Simulation summary

formula  case  theory  remark  relative energy ΔE with the bulk m-phase (P21/c) and isolated HF and H2O at 0 K as reference states [meV per cation]
a free-standing (011) film of 8 cation layers cut from polar orthorhombic (Pca21) HfO2  polar axis c, with 3 × (O replaced by 2 F) on each face per 37 Å² cell  r2SCAN+rVV10  not checked against measurements; includes the effect of the field from its faces' net charge  -152.2